Calculations on bulk SnO₂ (P42/mnm) in which Mo substitutes for 6.25 mol% of the Sn (dopant density 1.7×10²¹ cm⁻³) (periodic neutral impurities, r2SCAN lattice of the undoped host, spin-orbit coupling neglected) with DFT (r2SCAN) (remark: not checked against measurements; one dopant per cell can't show mixed charge states; dopant states pin the Fermi level, so the carrier count is an estimate) yield a ratio of free-electron concentration to dopant concentration of 0.03.

Calculations on hexagonal SiC (4H, P6₃mc) with 1.0×10²¹ P atoms/cm³ occupying 2.08% of the Si positions (neutral dopant in a periodic supercell, quasi-cubic site with 4 C neighbors, undoped r2SCAN lattice parameters, 3m site symmetry, without SOC) with LAK on r²SCAN geometries (remark: not checked against measurements; another form is close in energy, and other methods may prefer it) yield a ratio of free-electron concentration to dopant concentration of 1.